Computed values

C on O's site near the interface of amorphous HfO2 on amorphous InGaZn4O7, 6.2 Å into the amorphous InGaZn4O7 from interface 1 by TASK (remark: one site in one model; one charge is only metastable; the glass itself may hold the carrier; includes a wider rearrangement of the stack; an unsure charge correction; the same calculation in HSE06 missed its lab check) -> +6/+4 CTL referenced to the VBM of amorphous InGaZn4O7 2.36 eV